F-terminated rutile TiO₂(110) with terminal and bridging fluorine densities of 5.2 and 5.2 nm⁻², respectively, etch step *TiF + *O + HF(g) + H2O(g) → *TiF-F + *O-H + H2O(g) (HF splitting its H-F bond over TiF and O, with H2O as the proton's relay), 1.15 nm² supercell; r2SCAN+rVV10 (remark: sensitive to the slab's thickness; the saddle covers only a later part of the step; the surface is metastable, as it has a lower form); Bader charge of the reacting Ti atom at the transition state 2.40 e; Bader charge of the reacting F atom at the transition state -0.64 e